Compound & Space group & Case & Theory & Result & measured \\
\hline
OI-HfO$_2$ & - & (211) surface plane & r²SCAN & valence band maximum below the vacuum level 7.05 eV & - \\
triclinic Ti$_3$MoN$_5$ & P-1 & - & r²SCAN & magnetic moment 0.00 Bohr magnetons per atom & - \\
monoclinic Ti$_4$O$_3$N$_2$ & C2/m & - & r²SCAN & ΔE$_f$ -2.62 eV atom⁻¹ & - \\
CrHfTiO7 & P2/c & - & r2SCAN+rVV10 & ρ 5.00 g/cm³; decomposition energy (negative if stable) 47 meV per atom; cohesive energy 6.34 eV atom⁻¹ & - \\
orthorhombic Cs$_3$Tl$_2$Pb$_4$ & Immm & - & r²SCAN & V/N 44.7 A^3/atom & - \\
monoclinic ZnInGeN$_3$ & Cc & - & r²SCAN & ρ 6.45 g/cm³; decomposition energy (negative if stable) 26 meV per atom; cohesive energy 3.92 eV atom⁻¹ & - \\
Cm6NiSb2 & P-6 & - & r²SCAN & maximum local magnetic moment 7.25 μ_B; saturation magnetization 2.16 T; magnitude of the spin polarization at the Fermi level 1 %; energy of the lowest non-ferromagnetic order relative to the ferromagnetic state 10 meV per magnetic atom & - \\
rhombohedral BaBiSnF$_7$ & R-3 & - & r²SCAN & ρ 5.80 g/cm³; decomposition energy (negative if stable) 37 meV per atom; cohesive energy 4.39 eV atom⁻¹ & - \\
orthorhombic Y$_3$Cu$_4$ & Immm & - & r²SCAN & magnetic moment 0.00 Bohr magnetons per atom & - \\
In2CrTe6 & P2/m & - & r2SCAN+rVV10 & V/N 31.6 A^3/atom & - \\
Hf3Ta2InGaSi & P21/m & - & r²SCAN & compression modulus 153 GPa & - \\
monoclinic Hf$_2$O$_3$Se & C2/m & - & r2SCAN+rVV10 & V/N 14.8 A^3/atom & - \\
Cu2Sb-type MnFeAs & - & - & r²SCAN & compression modulus 97 GPa & - \\
tetragonal NaMnAs & P4/nmm & transition: Néel & r2SCAN linear response & Néel temperature in the mean-field approximation (linear response) 1225 K; Weiss constant θ from linear-response J$_{ij}$ -2442 K & - \\
tetragonal Sc$_5$Co$_2$Pd$_4$Sn$_2$Sb$_3$ & I-4m2 & double counting: fixed, bands: pbesol, kelvin: 600 & PBEsol+DMFT at 600 K with a fixed double counting, paramagnetic & PM-state E$_{gap}$ (DMFT) 0.0 eV; mass enhancement m*/m from DFT+DMFT 2.33; DMFT electronic specific heat coefficient per formula unit 64.4 mJ/(mol K²); maximum single-axis long-lived local moment of the paramagnetic phase from DMFT 0.80 μ_B; largest equal-time local moment ⟨m_z²⟩^(1/2) from dynamical mean-field theory (DMFT) 1.55 μ_B & - \\
orthorhombic Nb$_2$MoO$_6$ & Pbcn & - & r²SCAN & V/N 11.4 A^3/atom & - \\
monoclinic GaCrMoTe$_4$ & P2$_1$/m & - & r2SCAN+rVV10 & ΔE$_f$ -0.30 eV atom⁻¹ & - \\
orthorhombic Gd$_2$IrO$_5$ & Immm & - & r²SCAN & ΔE$_f$ -2.47 eV atom⁻¹ & - \\
orthorhombic LaLuTe$_3$ & Pnma & - & r2SCAN+rVV10 & ΔE$_f$ -1.69 eV atom⁻¹ & - \\
triclinic SiTeSe & P-1 & - & r2SCAN+rVV10 & ρ 4.24 g/cm³; decomposition energy (negative if stable) -1 meV per atom; cohesive energy 3.64 eV atom⁻¹ & - \\
orthorhombic BaLa$_5$Ir$_3$ & Pbca & - & r²SCAN & V/N 32.0 A^3/atom & - \\
orthorhombic (H$_3$O)LiSO$_4$ & Pna2$_1$ & - & r²SCAN & ρ 2.05 g/cm³; decomposition energy (negative if stable) 10 meV per atom; cohesive energy 4.03 eV atom⁻¹ & - \\
trigonal ZrO$_2$ & P3 & - & r²SCAN & ΔE$_f$ -3.57 eV atom⁻¹ & ZrO2 (baddeleyite, P21/c): formation enthalpy -258.2 kcal/mol \\
cubic Nb$_6$WBi & Pm-3 & (111) surface plane & r²SCAN & E$_{surf}$ 2.25 J/m^2 & - \\